DFT results

We ran HISS on a regular Si-O bond near the interface of Al2O3 on Si(001) (0.0 Å into the Si from interface 1, the upper (001) face of Si against Al2O3, total charge 0, reaction: Si-O + H2O → Si-OH + H-O) (remark: one path at one site in one model; the bonds that change differ from those named; not checked against measurements) and found that its initial-state energy relative to the isolated neutral site and gas-phase H2O is -0.13 eV, its transition-state energy, ETS, with the bare neutral site and H2O in the gas phase as the energy zero is 2.15 eV and its final-state energy relative to the isolated neutral site and gas-phase H2O is 1.13 eV. When CCHO(ads) → HCO(ads) + C(ads) on Ir(111) is calculated with harmonic transition-state theory on r²SCAN+rVV10//rev-vdW-DF2 (remark: the same calculation in rev-vdW-DF2 missed its lab check on barriers), the base-10 logarithm of the forward reaction rate constant in s⁻¹ at 200 °C is 6.3, the base-10 logarithm of the forward reaction rate constant in s⁻¹ at 300 °C is 7.2, the base-10 logarithm of the forward reaction rate constant in s⁻¹ at 400 °C is 7.9 and the log10(k_rev/s⁻¹) at 300 °C, per site at unit coverages is 5.3. We ran LC-ωPBE-D3(BJ)/SMD//B3LYP-D4 with no outer waters on the aqueous conversion of [Co(C2H7O7P2)(H2O)4]⁺ (octahedral, quartet, ligand bound by 2 phosphoryl O, protonated at alcohol O and phosphoryl O ×3) to [Co(C2H7O7P2)(H2O)5]⁺ (octahedral, quartet, ligand bound by 1 phosphoryl O, protonated at alcohol O and phosphoryl O ×3) (balanced by liquid water; ligand, in any protonation state: 1-hydroxyethane-1,1-diphosphonate) (remark: not checked against measurements) and found that its Gibbs energy change under standard-state conditions at 25 °C is 5.5 kJ mol⁻¹. When aqueous Si-N acid hydrolysis of Si(NH2)2F-NHSiH3 (SiN cluster model) with H3O⁺ (1 further explicit water, etchant at 1 mol/L, associative path) is calculated with LC-ωPBE-D3(BJ)/SMD//B3LYP-D4 (remark: this method missed its lab check; with so few waters the separated reactants lie too high, so the etchant seems too reactive), the Gibbs free energy of the reactant complex relative to the separated reactants at 25 °C is -22.0 kJ mol⁻¹, the ΔG_TS1 relative to the sum of the isolated reactants (Si–O bond making, T = 25 °C) is -12.6 kJ mol⁻¹, the relative free energy ΔG of the adduct IM1 at 25 °C (separated reactants taken as zero) is -37.1 kJ mol⁻¹, the relative Gibbs energy of TS2 (2 H transfers, 25 °C, separated reactants = 0) is -11.5 kJ mol⁻¹, the Gibbs free energy of the second intermediate (adduct) relative to the separated reactants at 25 °C is -97.2 kJ mol⁻¹ and the free energy of the third transition state (Si–O bond forming, hydrogen transfer) with respect to the isolated reactants at 25 °C is -27.0 kJ mol⁻¹. We ran r²SCAN ΔSCF on C at an interstitial site adjacent to a substitutional As dopant in diamond cubic Si (No. 227) (charge -1, atom: Si with 1 C at 1.82 Å, 3 Si at 2.31 to 2.44 Å and 1 As at 2.74 Å, 1.8 Å from the defect) (remark: such values missed their lab check; one k-point can split like atoms by about 0.3 eV; the frozen core may make Si's shifts 10 to 20% too large) and found that its Si 2p BE shift vs. pristine crystal is -0.33 eV, its initial-state Si 2p binding-energy shift with respect to the pristine crystal is -0.41 eV and its screening contribution to the Si 2p binding-energy shift with respect to the pristine crystal is 0.08 eV. When Gd-substituted AlN in the layered hexagonal phase, kept flat, with Gd at 25% cation-site occupancy (zero stress, one Al36Gd12N48 special quasirandom structure (SQS)) is calculated with r²SCAN+rVV10, the mean Al charge state from Bader partitioning, positive for electron loss is 2.49 e, the mean Gd charge state from Bader partitioning, positive for electron loss is 1.86 e and the mean N charge state from Bader partitioning, positive for electron loss is -2.34 e. We ran r2SCAN on a trivalent germanium defect (bonded to two Ge and one O) capped with H near the (001) Ge/HfO2 interface (interface 2 (lower Ge(001) face in contact with HfO2), 0.3 Å into the Ge) (remark: one site in one model; shallow levels aren't counted; a lower structure may be missing) and found that its charge state stable for all Fermi levels in the Ge band gap is 0.00 e. When Fd-3m Ge_(1−x)Al_x with x = 0.463% (2.0×10²⁰ substitutional Al atoms per cm³) (neutral dopants arranged periodically, fixed undoped r2SCAN cell, without spin-orbit interaction, Ec evaluated at L) is calculated with LAK on r²SCAN geometries (remark: not checked against measurements), the EF depth below EV (undoped host in the RBA, same hole density p) is 0.150 eV and the rigid-band density of states at the Fermi level of the undoped host at the same hole concentration is 2.1e+21 per eV per cm³. When Bi_Te in free-standing monolayer 2H-MoTe2 is calculated with HSE06, the stable charge state at midgap Fermi level is -1 e, the q_max (stable charge states) is 0.00 e and the most negative thermodynamically stable charge is -1 e. We ran r²SCAN+rVV10 on a vacuum-separated HfO2 (112) slab containing 8 cation planes and constructed from the tetragonal structure (space group P42/nmc) (H2O adsorbed on both surfaces at 5 per 36 Å² each, indexed to lattice parameters 3.6, 3.6 and 5.2 Å) (remark: not checked against measurements; the film left that phase as it relaxed, and what it became depends on the search) and found that its surface excess stress per side of the slab, parallel to the 5.04 Å cell axis (negative if compressive) is -1.15 N/m, its half the slab's total excess 2D stress perpendicular to the 5.04 Å lattice vector (tensile positive) is -2.69 N/m and its magnitude of the excess stress σxy per face (x along the 5.04 Å cell edge) is 0.02 N/m. We ran LAK on r²SCAN geometries on an In atom (bonded to 5 O; 3.05 Å from the defect) at interstitial H (charge +1; as a hydroxyl; nearest metals In at 2.7 Å, In at 2.7 Å, In at 2.8 Å, In at 3.1 Å and In at 3.3 Å) in amorphous In2O3 (remark: such values missed their lab check, which had only other elements; a learned potential made the glass; includes a lasting rearrangement of the glass) and found that its ¹¹⁵In quadrupole coupling C_Q (eQV_zz/h) is -191 MHz. When an In atom (bonded to 5 O and 1 H; to 5 O without the defect; 2.42 Å from the defect) at interstitial H (charge -1; as H on metal; nearest metals In at 1.8 Å, In at 2.3 Å, In at 2.4 Å, Zn at 2.7 Å and In at 3.4 Å) in amorphous InGaZnO_x (In/Ga/Zn molar ratio 5/1/3) is calculated with HSE06 on r²SCAN geometries (remark: such values missed their lab check, which had only other elements; a learned potential made the glass; usually not the lowest form at this charge; includes a lasting rearrangement of the glass), the ¹¹⁵In quadrupole coupling C_Q (eQV_zz/h) is 379 MHz.